Mg3Pt2Al4 (C2/m) / GGA-PBEsol / DOS near E_F (about ±0.2 eV): 0.299 states/eV per atom
V4Ga2GeC (P-3m1) / GGA-PBEsol / DOS near E_F (about ±0.2 eV): 0.814 states/eV per atom